First-principles data

crystal; system; functional; remark; Wiberg bond order between the central Al and the leaving N; charge of the central Al in Knizia's intrinsic atomic orbital scheme [e]; charge of the departing N atom in the intrinsic atomic orbital basis [e]
second transition state in the aqueous cleavage of the Al-N bond of [Al(OH)3-NH2]⁻ (a cluster model of AlN in an alkali) by F⁻; "3 further explicit waters, etchant at 1 mol/L, a path on which the metal first binds the new group; at this point: Al-N breaks"; ωB97M-V/SMD//B3LYP-D4; continuum solvation is poor at so high a charge; 0.14; 1.47; -0.83